First-principles data

Task: estimate the Stillinger-Weber (force field) result for Cd4HgSeTe4 [I-4] (+2.4% uniaxial strain along [110]) (remark: without LO-TO splitting).
Answer: top zone-centre optical mode 228 cm^-1

Q: What does PBEsol give for Hf2CSn MAX phase (remark: without LO-TO splitting)?
A: The top zone-centre optical mode is 598 cm^-1.

Q: What does HSE06 give for BeZn4S3Te2 [R3m, rhombohedral] (under biaxial strain of +2% in the (10-10) plane, other dimensions fixed) (remark: without LO-TO splitting)?
A: The top zone-centre optical mode is 500 cm^-1.

Task: estimate the HSE06 result for HfAgGa [P-6m2, hexagonal] (using the HfPdGa cell parameters) (remark: without LO-TO splitting).
Answer: top zone-centre optical mode 245 cm^-1

Task: estimate the PET-MAD-S 1.6 (machine-learned potential) result for AuBiOTe [Cmme] (at 4.5 GPa) (remark: without LO-TO splitting).
Answer: top zone-centre optical mode 391 cm^-1

Q: What does PBEsol give for ScBiS3 [R3c, rhombohedral] (uniaxial strain ε = -0.8% along [1-100]) (remark: without LO-TO splitting)?
A: The top zone-centre optical mode is 337 cm^-1.

Q: What does HSE12s give for CaBeSi [F-43m, cubic] (remark: without LO-TO splitting)?
A: The top zone-centre optical mode is 357 cm^-1.

Task: estimate the SevenNet-l3i5 (machine-learned potential) result for Rb2AcLaSe4 [P2/m, monoclinic] (remark: without LO-TO splitting).
Answer: top zone-centre optical mode 136 cm^-1

Q: What does PET-OMat-S (machine-learned potential) give for Al2BN2P [Imm2] (remark: without LO-TO splitting)?
A: The top zone-centre optical mode is 766 cm^-1.

Task: estimate the GAM result for TiNi2In [Fm-3m] (remark: without LO-TO splitting).
Answer: top zone-centre optical mode 244 cm^-1

Task: estimate the LDA result for BiTeF [P3m1, trigonal] (remark: doubtful: it relaxed to a cell whose proportions differ from the given one's by over 8%; without LO-TO splitting).
Answer: top zone-centre optical mode 192 cm^-1

Task: estimate the r2SCAN result for LiScNiSi [F-43m, cubic] (under biaxial strain of +2.4% in the (001) plane, other dimensions fixed) (remark: without LO-TO splitting).
Answer: top zone-centre optical mode 433 cm^-1